DFT results

At the HSE06 on r2SCAN geometries level, an In atom (bonded to 5 O and 1 H; to 5 O without the defect; 1.88 Å from the defect) at interstitial H (charge -1; as H on metal; nearest metals Zn at 1.7 Å, In at 1.9 Å, Zn at 2.5 Å, Zn at 3.2 Å and In at 3.3 Å) in amorphous indium-zinc oxide (1:1 In:Zn) (remark: such values missed their lab check, which had only other elements; a learned potential made the glass; usually not the lowest form at this charge) shows a quadrupole coupling C_Q of ¹¹⁵In of -237 MHz. At the r2SCAN level, an In atom (bonded to 6 O; 3.62 Å from the defect) at an O vacancy holding one H (charge -1; as H on metal; the missing O was bonded to 1 In and 2 Zn; nearest metals Zn at 1.8 Å, Zn at 2.0 Å, In at 2.2 Å, In at 3.2 Å and Zn at 3.3 Å) in amorphous indium-zinc oxide (1:2 In:Zn) (remark: not checked against measurements; a learned potential made the glass; it may ionize in a larger cell; metals trap two of the electrons, and in HSE06 such forms are almost never as stable as charge +1; without the cell's charged background, about 0.2 eV higher per unit of positive charge; with the core hole its sign may differ) shows an initial-state In 1s binding-energy shift (relative to its element's mean in the defect-free film) of 0.01 eV and an initial-state In 1s binding-energy shift (relative to the same atom without the defect) of 0.08 eV. According to PBE0-D3(BJ), the gas-phase reaction Si(NHEt)(NMe2)3 → SiH(NMe2)3 + HN=CHMe (remark: not checked against measurements) has a reaction enthalpy at 298 K of 165.5 kJ/mol and a reaction entropy at 298 K and 1 bar of 182 J/(mol K). At the HSE06-D3(BJ)//r2SCAN+rVV10 level, an inhibitor layer of butanethiol (bound by BuSH → C4H9S* + H*, opening a bond of the surface) on amorphous Si3N4 with 4.3 F and 4.3 NH per nm² (1.16 nm² cell) (remark: r2SCAN+rVV10 missed its lab check on layers' densities and losses; one patch of a glass that a learned potential made; sensitive to the site; the slab has a lower form; this layer may not form) shows a saturation coverage (until sites run out or further molecules gain over 1.1 eV less than the first) of 1.7 molecules per nm².